Computed values

compound  space group  system  method  result  observed
YPd5Te  P4/mmm  neutral Y interstitial, 28-atom cell  OFR2  DOS within ~0.4 eV of E<sub>F</sub> 0.371 states/eV per atom  -
A15 V<sub>3</sub>Ge  Pm-3n  -  hybrid DFT (HSE06)  calculated band gap 0.0 eV  band gap = 0 eV (A15, a metal, no gap)